Calculated properties

Calculations on Cd5S4Se [I4/m] (ε_[001] = +2%, uniaxial) with TM yield a median optical transition energy E_med of 4.487 eV, a total energy per atom referenced to zero strain of 2.526 meV per atom and an axial stress under uniaxial loading (tensile positive) of 2.119 GPa.